DFT results

* Zr3TiSeTe7 (P3m1), neutral Ti-on-Te antisite (site 6 of 7), 36-atom cell, from the pure elements: MS-PBEl (remark: doubtful: it includes the strain energy of another functional's geometry) defect formation enthalpy ΔHf 3.48 eV
* HfTi₃C₂As₂ (P3m1): PET-MAD-S 1.6 (machine-learned potential) atomic volume 13.9 Å³/atom
* Ba4SnF10 (I4/m), (100) surface, 9.6 Å film: vdW-DF-cx (remark: doubtful) calculated smallest valence-to-conduction band gap at the same k-point 3.570 eV
* PbCdS₂ (P1), V_{S}⁰ (site 6 of 6), 24-atom simulation cell, with respect to the elemental phases: r2SCAN defect formation enthalpy ΔHf 2.52 eV
* Sr₂Pd₂Zn₃ (C2/m), Bᵢ⁰, 28-atom simulation cell, with respect to the elemental phases: vdW-DF2 (remark: doubtful: it includes the strain energy of another functional's geometry) defect formation enthalpy ΔHf 2.18 eV
* Mg₂GaAl₂ (P2/m), (001) face, 20.7 Å thick: r2SCAN (remark: doubtful) D(E) averaged from about 0.2 eV below to about 0.2 eV above EF 0.383 states/eV per atom
* Sc₂CrH₆ (Fm3̄m), (111) face, 11.2 Å thick: HLE16 calculated smallest valence-to-conduction band gap at the same k-point 0.685 eV
* BeCdSSe (P3m1), V_{Be}⁰, 36-atom simulation cell, with respect to the elemental phases: PET-OMat-S (machine-learned potential) defect formation enthalpy ΔHf 1.61 eV
* La₅GaSe₄ (I4/m), (100) face, 4.8 Å thick: HISS D(E) averaged from about 0.2 eV below to about 0.2 eV above EF 0.533 states/eV per atom
* Ca₄Ag₂ZnGa (R3̄m): r2SCAN D(E) averaged from about 0.2 eV below to about 0.2 eV above EF 0.513 states/eV per atom
* Hf₃Zn₃N (Fd3̄m), Ta_{Hf}, sublattice concentration 1/12: vdW-DF D(E) averaged from about 0.4 eV below to about 0.4 eV above EF 0.580 states/eV per atom
* Ba₂Mg₁₇ (R3̄m), V_{Ba}⁰, 38-atom simulation cell: r2SCAN mean radial displacement of the defect's first coordination shell (positive outward) -0.005 Å, maximum atomic displacement in the host lattice 0.092 Å